DFT results

Y4Mg3In intermetallic [No. 166]
functional: r2SCAN meta-GGA
bulk modulus: 49 GPa

Ta5As4 [I4/m]
functional: r2SCAN meta-GGA
bulk modulus: 137 GPa

scandium nickel silicide (Sc2NiSi3) [No. 69]
functional: r2SCAN meta-GGA
bulk modulus: 118 GPa

niobium sulfide (Nb25S48) [No. 8]
functional: r2SCAN meta-GGA
bulk modulus: 46 GPa

Th3CoCd3 intermetallic [No. 227]
functional: r2SCAN meta-GGA
bulk modulus: 77 GPa

LaNiGa intermetallic [No. 62]
functional: r2SCAN meta-GGA
bulk modulus: 76 GPa

CrGe53 [F-43m]
functional: r2SCAN meta-GGA
bulk modulus: 70 GPa

scandium nickel phosphide (Sc2Ni12P7) [No. 174]
functional: r2SCAN meta-GGA
bulk modulus: 195 GPa

Sc5GeTe4 [No. 87]
functional: r2SCAN+rVV10
bulk modulus: 69 GPa

UK2OS3 [No. 62]
functional: r2SCAN meta-GGA
bulk modulus: 25 GPa

titanium niobium nitride (Ti4NbN4) [No. 87]
functional: r2SCAN meta-GGA
bulk modulus: 264 GPa

sodium tantalum oxide (NaTa3O8) [No. 14]
functional: r2SCAN meta-GGA
bulk modulus: 127 GPa

NiB2O4 [C2/c]
functional: r2SCAN+U
bulk modulus: 211 GPa

nickel gallium arsenide (Ni5GaAs2) [No. 71]
functional: r2SCAN meta-GGA
bulk modulus: 171 GPa

Pr12Ni6Ga [Im-3]
functional: r2SCAN meta-GGA
bulk modulus: 47 GPa

gadolinium silver silicide (Gd2AgSi3) [No. 44]
functional: r2SCAN+rVV10
bulk modulus: 100 GPa